DFT results

We ran PBE on cubic thallium monobromide (space group Pm-3m, no. 221) and found that its theoretical electronic band gap is 1.94 eV. When it is measured, the band gap is 2.68 eV (CsCl type).

We ran HSE06 on monoclinic CrMo3N4 (space group C2/m, no. 12) (+1% [0001] uniaxial strain) and found that its maximum local spin moment is 2.265 Bohr magnetons.